{"compound": "Be4MgS2Se3", "space_group": "R3m, No. 160", "method": "GGA-PBEsol", "directionally averaged hole effective mass (harmonic mean) [m0]": 0.493, "G_Hill [GPa]": 37.83, "E_Hill [GPa]": 97.29, "single-crystal elastic constant C11 [GPa]": 137.8, "single-crystal elastic constant C12 [GPa]": 44.67}
{"compound": "Ba4SbI5", "space_group": "C2/m", "method": "GGA-PBEsol", "directionally averaged hole effective mass (harmonic mean) [m0]": 0.623, "G_Hill [GPa]": 5.67, "E_Hill [GPa]": 14.03, "Poisson's ratio (Voigt–Reuss–Hill average)": 0.239, "polycrystalline longitudinal sound velocity [km/s]": 1.925, "polycrystalline transverse sound velocity [km/s]": 1.128}
{"compound": "Al5In2As5P2", "space_group": "R3m, No. 160", "method": "GGA-PBEsol", "directionally averaged hole effective mass (harmonic mean) [m0]": 0.209, "G_Hill [GPa]": 36.57, "E_Hill [GPa]": 93.49, "single-crystal elastic constant C11 [GPa]": 125.5, "single-crystal elastic constant C12 [GPa]": 45.37}
{"compound": "CsRbNaAlH6", "space_group": "F-43m", "method": "LAK", "directionally averaged hole effective mass (harmonic mean) [m0]": 1.235, "formation energy referenced to the Fm-3m phases of Rb2NaAlH6 and Cs2NaAlH6 [meV atom⁻¹]": 6.383}
{"compound": "Bi2BeCs4", "space_group": "R-3m, No. 166", "method": "GGA-PBEsol", "directionally averaged hole effective mass (harmonic mean) [m0]": 1.114, "G_Hill [GPa]": 4.45, "E_Hill [GPa]": 11.73, "single-crystal elastic constant C11 [GPa]": 17.28, "single-crystal elastic constant C12 [GPa]": 8.24}
{"compound": "Ba3Br2Cl4", "space_group": "Amm2, No. 38", "method": "LDA", "remark": "doubtful", "directionally averaged hole effective mass (harmonic mean) [m0]": 1.130}
{"compound": "PbB2Se3S", "space_group": "C2, No. 5", "method": "GGA-PBEsol", "directionally averaged hole effective mass (harmonic mean) [m0]": 0.420, "G_Hill [GPa]": 24.28, "E_Hill [GPa]": 62.06, "frequency of the highest optical mode at Γ in the computed cell [cm⁻¹]": 727.4, "formation energy referenced to the I422 phases of PbB2Se4 and PbB2S4 [meV atom⁻¹]": 2.987, "Poisson's ratio (Voigt–Reuss–Hill average)": 0.278}
{"compound": "AlGaCaS4", "space_group": "Cmcm, No. 63", "method": "TM", "remark": "doubtful: the cell isn't fully relaxed", "directionally averaged hole effective mass (harmonic mean) [m0]": 1.407}